Simulation summary

r2SCAN gives In7SnO12 [R-3] a B0 of 156 GPa.